When monoclinic ScSb3SeTe5 [Pm] is calculated with r2SCAN+D3(BJ), the harmonic mean of the directional hole effective masses is 0.208 m_e.
When tetragonal PoAlGaO4 [I-4m2] is calculated with r2SCAN, the harmonic mean of the directional hole effective masses is 1.338 m_e.
We ran rSCAN on hexagonal cesium rubidium sodium phosphide (CsRbNaP) [P6_3mc] (remark: doubtful) and found that its harmonic mean of the directional hole effective masses is 1.318 m_e.
When monoclinic PB3O6 [C2] is calculated with mTASK (remark: doubtful), the harmonic mean of the directional hole effective masses is 3.011 m_e.
When rhombohedral Zn4PbS2Se3 [R3m] is calculated with SG4, the harmonic mean of the directional hole effective masses is 0.383 m_e.
We ran PBEsol on trigonal lithium lutetium scandium telluride (Li3LuSc2Te6) [P-31m] and found that its harmonic mean of the directional hole effective masses is 0.261 m_e, its shear modulus (VRH average) is 26.72 GPa, its aggregate Young's modulus Y (VRH) is 64.90 GPa, its highest Γ-point phonon frequency of the simulation cell is 304.4 cm⁻¹, its enthalpy of mixing ΔH_mix from the P-3m1 end members LiLuTe2 and LiScTe2 is 2.624 meV/atom and its Poisson's ratio from the Hill-averaged bulk and shear moduli is 0.214.
When monoclinic ZnSiAsSb [Cc] is calculated with PBEsol, the harmonic mean of the directional hole effective masses is 0.111 m_e.
When tetragonal AlB2P2As [I-4m2] is calculated with WC, the harmonic mean of the directional hole effective masses is 0.283 m_e.
When rhombohedral beryllium cadmium zinc selenide (Be2CdZn2Se5) [R3m] is calculated with SOGGA11, the harmonic mean of the directional hole effective masses is 0.471 m_e.
We ran PBEsol+SOC on tetragonal lithium gallium selenide [P-4m2] and found that its harmonic mean of the directional hole effective masses is 0.393 m_e.
When monoclinic Al2InAs2P [Pm] is calculated with rSCAN, the harmonic mean of the directional hole effective masses is 0.249 m_e.
When trigonal potassium lanthanum barium fluoride (KLaBaF6) [P3] is calculated with PBEsol+D3(BJ) (remark: doubtful), the harmonic mean of the directional hole effective masses is 2.117 m_e.
We ran PBEsol on Cd2SnS4 [I-42m] and found that its harmonic mean of the directional hole effective masses is 0.446 m_e, its shear modulus (VRH average) is 13.12 GPa, its aggregate Young's modulus Y (VRH) is 33.94 GPa, its C11 is 36.52 GPa, its C12 is 18.10 GPa and its C13 is 25.04 GPa.
When Al5As4Sb [I-4m2] is calculated with PBEsol+D3(BJ) (remark: doubtful), the harmonic mean of the directional hole effective masses is 0.239 m_e.
We ran MGGAC on monoclinic silver metaborate [Cc] (remark: doubtful) and found that its harmonic mean of the directional hole effective masses is 1.079 m_e.
When orthorhombic calcium gallate [Cmcm] is calculated with PBEsol, the harmonic mean of the directional hole effective masses is 1.115 m_e, the shear modulus (VRH average) is 90.67 GPa, the aggregate Young's modulus Y (VRH) is 232.1 GPa, the Poisson's ratio from the Hill-averaged bulk and shear moduli is 0.280 and the isotropic aggregate VP is 7.292 km s⁻¹.